First-principles data

According to r²SCAN+rVV10//rev-vdW-DF2, N(CH3)2 adlayer on the Si/Ti-terminated Ti5Si3(0001) surface (cell cross-section 1.44 nm^2) (remark: not checked against measurements; the surface itself rearranges; a forced packing, past saturation; run without spin, with rev-vdW-DF2's change with spin added) has a coverage-dependent average formation energy per adsorbate, θ = 6.9 nm⁻², relative to CH4, NH3 and H2 in the gas phase of 2.16 eV.